Calculated properties

[GGA-PBEsol] magnesium hafnium titanium oxide (Mg2Hf3TiO10) (Cm, #8): enthalpy of mixing ΔH_mix from the Cmcm end members MgTi2O5 and MgHf2O5 = 9.984 meV/atom